Compound; Case; Method; Remark; Harmonic wavenumber of the band's lowest mode [cm-1]; Harmonic wavenumber of the band's highest mode [cm-1]
OH-terminated α-cristobalite SiO2(101) with 4.9 single Si-OH groups per nm²; "band of the bend of CH bonded to two C and Hf (mixed with the C-C stretch of CH bonded to two C and Hf; the 4th highest in wavenumber of 6 such; 2 modes per cell) at the reacting site after the step O-Hf(C5H5)(NMe2)2* → O-HfH(C5H5)(NMe2)* + MeN=CH2 (earlier: HfCp(NMe2)3 binds at O-H and loses NMe2 as HNMe2), computational cell 1.6 nm² in area"; r2SCAN+rVV10; "such values missed their lab check in r2SCAN+rVV10; the product may have lower forms"; 1027; 1033